Calculated properties

When the formation of NH$_{2}$* and H* from NH$_{3}$* on the Rh(211) slab with Cp preadsorbed at a surface density of 1.7 nm⁻² (A = 1.78 nm²) is calculated with RPBE//rev-vdW-DF2 (remark: the search may have missed a lower arrangement of the layer; any barrier to entering the layer is left out), the E$_{TS}$ relative to the gas-phase reactant is 0.43 eV. We ran RPBE//rev-vdW-DF2 on surface Co(CO)$_{3}$(NO) splitting into Co(CO)$_{2}$(NO) and CO, all adsorbed, on Co/Si-terminated CoSi(100) precovered with 6.8 Cl per nm² (A = 1.17 nm²) (remark: the surface itself rearranges; the layer rearranges into a higher form than its reference, and a lower one may exist) and found that its E$_{TS}$ relative to the gas-phase reactant is 2.47 eV. We ran r2SCAN+rVV10//rev-vdW-DF2 on iodine loss from adsorbed SiH$_{2}$I$_{2}$ (SiH$_{2}$I$_{2}$* → SiH$_{2}$I* + I*) on the Si-terminated C54-TiSi$_{2}$(111) slab carrying 10.3 preadsorbed CH$_{3}$/nm² (A = 1.36 nm²) (remark: the same calculation in rev-vdW-DF2 missed its lab check on clean surfaces' barriers; the layer has a lower arrangement that the search missed; the surface itself rearranges; counts from the reactant's rearranged layer; may include a further rebuilding of the surface; the barrier may be too low, as DFT didn't follow the whole path) and found that its E$_{TS}$ relative to the gas-phase reactant is 1.29 eV. When MoI$_{4}$* → MoI$_{3}$* + I* on Mo(110) precovered with 10.7 H/nm² (A = 1.12 nm²) is calculated with optB88-vdW//rev-vdW-DF2 (remark: the same calculation in rev-vdW-DF2 missed its lab check on clean surfaces' barriers; the barrier may be too high, as the path starts above the reactants' lowest state; any barrier to entering the layer is left out), the E$_{TS}$ relative to the gas-phase reactant is -4.65 eV. We ran optB88-vdW//rev-vdW-DF2 on Si$_{3}$H$_{8}$(ads) → SiH$_{3}$SiH$_{2}$SiH$_{2}$(ads) + H(ads) on Si-terminated PtSi(011), axes b < a < c, at an F precoverage of 5.1 nm⁻² (A = 1.58 nm²) (remark: the same calculation in rev-vdW-DF2 missed its lab check on clean surfaces' barriers; any barrier to entering the layer is left out) and found that its E$_{TS}$ relative to the gas-phase reactant is -0.17 eV. When the bond-breaking step CH$_{3}$CH$_{2}$OH* → CH$_{3}$CHOH* + hydrogen adatom on iridium (111) with a preadsorbed CH$_{2}$CHCH$_{2}$ density of 2.9 nm⁻² (A = 1.03 nm²) is calculated with optB88-vdW//rev-vdW-DF2 (remark: the same calculation in rev-vdW-DF2 missed its lab check on clean surfaces' barriers; any barrier to entering the layer is left out), the E$_{TS}$ relative to the gas-phase reactant is 0.39 eV. When the reaction SiH2I2* → SiH2I* + I* on Si-terminated Mo3Si(110) precovered with 3.7 N(CH3)2 per nm² (1.35 nm² cell) is calculated with optB88-vdW//rev-vdW-DF2 (remark: the same calculation in rev-vdW-DF2 missed its lab check on clean surfaces' barriers; the layer rearranges into a higher form than its reference, and a lower one may exist; the search may have missed a lower arrangement of the layer; any barrier to entering the layer is left out), the E$_{TS}$ relative to the gas-phase reactant is -1.17 eV. When the reaction Al(CH3)2Cl* → Al(CH3)2* + Cl* on Al/Co-terminated CoAl(110) precovered with 14.3 Al per nm² (0.91 nm² cell) is calculated with optB88-vdW//rev-vdW-DF2 (remark: the same calculation in rev-vdW-DF2 missed its lab check on clean surfaces' barriers; further bonds break past the saddle), the E$_{TS}$ relative to the gas-phase reactant is -1.44 eV. We ran RPBE//rev-vdW-DF2 on the decomposition of adsorbed SiHCl$_{3}$ to adsorbed SiHCl$_{2}$ and adsorbed Cl on silicon-terminated tetragonal MoSi$_{2}$(112) with 8.1 preadsorbed chlorine atoms per square nanometer (A = 1.24 nm²) (remark: the layer has a lower arrangement that the search missed; the surface itself rearranges; the layer rearranges into a higher form than its reference, and a lower one may exist; may include a further rebuilding of the surface) and found that its E$_{TS}$ relative to the gas-phase reactant is 4.01 eV. We ran rev-vdW-DF2 on the reaction Sc(MeCp)3* → Sc(MeCp)2* + (MeCp)* on Al/Sc-terminated Al3Sc(111) precovered with 2.5 CH3CH(CH2)CH3 per nm² (A = 2.03 nm²) (remark: this method missed its lab check on clean surfaces' barriers; the barrier may be too high, as the path starts above the reactants' lowest state; any barrier to entering the layer is left out; only an estimate, as no saddle converged) and found that its E$_{TS}$ relative to the gas-phase reactant is -0.24 eV. When the elementary step Ru(acac)2(CO)$_{2}$(ads) → Ru(CH$_{3}$C(O)CHC(CH$_{2}$)O)(acac)(CO)$_{2}$(ads) + H(ads) on CO-precovered Ru(10$\bar{1}$5) (5.9 CO/nm²) (1.69 nm² cell, acac: acetylacetonate) is calculated with r2SCAN+rVV10//rev-vdW-DF2 (remark: the same calculation in rev-vdW-DF2 missed its lab check on clean surfaces' barriers; any barrier to entering the layer is left out), the E$_{TS}$ relative to the gas-phase reactant is -3.09 eV. When loss of CO from adsorbed Ru(CO)$_{4}$, giving Ru(CO)$_{3}$* and CO*, on Al-terminated RuAl(100) already carrying 1.9 CH$_{3}$CH(CH$_{2}$)CH$_{3}$ per nm² (A = 1.07 nm²) is calculated with optB88-vdW//rev-vdW-DF2 (remark: the same calculation in rev-vdW-DF2 missed its lab check on clean surfaces' barriers; the top lies below the separated reactants or products), the E$_{TS}$ relative to the gas-phase reactant is -2.99 eV and the difference in gas-referenced transition-state energy between the covered and clean surfaces (covered − clean) is 0.08 eV. We ran RPBE//rev-vdW-DF2 on the reaction Ni(CH2CHCH2)(Cp)* → Ni(cyclo[CCHCHCHCH])(CH2CHCH2)* + H* on Al/Ni-terminated NiAl(110) precovered with 5.3 CH3 per nm² (A = 0.94 nm²) and found that its E$_{TS}$ relative to the gas-phase reactant is 1.84 eV and its difference in gas-referenced transition-state energy between the covered and clean surfaces (covered − clean) is 0.34 eV. When the reaction RhF6* → RhF5* + F* on Si-terminated MnP-type RhSi(011) (axes b < a < c) precovered with 7.6 Cl per nm² (1.58 nm² cell) is calculated with rev-vdW-DF2 (remark: this method missed its lab check on clean surfaces' barriers; the layer rearranges into a higher form than its reference, and a lower one may exist; any barrier to entering the layer is left out), the E$_{TS}$ relative to the gas-phase reactant is -4.23 eV. When the reaction Co(tmeda)Cl2* → Co(CH3N(CH3)CH2CHN(CH3)CH3)Cl2* + H* on Si-terminated CoSi2(111) precovered with 5.4 CH3 per nm² (1.49 nm² cell, tmeda: tetramethylethylenediamine) is calculated with r2SCAN+rVV10//rev-vdW-DF2 (remark: the same calculation in rev-vdW-DF2 missed its lab check on clean surfaces' barriers; the surface itself rearranges; any barrier to entering the layer is left out; only an estimate, as no saddle converged), the E$_{TS}$ relative to the gas-phase reactant is -0.24 eV. When the surface step SiH$_{3}$CH$_{3}$* → CH$_{3}$* + SiH$_{3}$* on Si-terminated tetragonal WSi$_{2}$(112) with a preadsorbed Br coverage of 6.4 nm⁻² (A = 1.24 nm²) is calculated with r2SCAN+rVV10//rev-vdW-DF2 (remark: the same calculation in rev-vdW-DF2 missed its lab check on clean surfaces' barriers; the layer has a lower arrangement that the search missed; the surface itself rearranges; the layer rearranges into a higher form than its reference, and a lower one may exist; only an estimate, as no saddle converged), the E$_{TS}$ relative to the gas-phase reactant is 2.39 eV and the difference in gas-referenced transition-state energy between the covered and clean surfaces (covered − clean) is 1.52 eV.